rutile cell of 8 TiO2 formula units in which 1 Lu and 1 Ta occupy Ti sites, lowest-energy configuration found, relaxed to zero stress, space group Cm, parent rutile axes with a ≤ b | DFT-LDA (remark: the same calculation in PBEsol on the r2SCAN+rVV10 structure missed its lab check) | aa component of the electronic dielectric tensor: 6.47 | electronic dielectric constant ε_∞ along b: 6.47 | clamped-ion dielectric constant in the c direction: 7.46
gas-phase ligand-exchange reaction Ta(CH3)3Cl2 + BH3 → TaH(CH3)3Cl + BH2Cl | collision-limit rate theory on PBE0-D3(BJ)//ωB97X-D3(BJ) (remark: not checked against measurements; no saddle was found, and the real rate may be far lower) | log10 of an upper limit on the rate constant (cm³ molecule⁻¹ s⁻¹) at 100 °C in the high-pressure limit: -19.2 | log10 of an upper limit on the rate constant (cm³ molecule⁻¹ s⁻¹) at 200 °C in the high-pressure limit: -16.8 | log10 of an upper limit on the rate constant (cm³ molecule⁻¹ s⁻¹) at 300 °C in the high-pressure limit: -15.1 | log10 of an upper limit on the rate constant (cm³ molecule⁻¹ s⁻¹) at 400 °C in the high-pressure limit: -13.9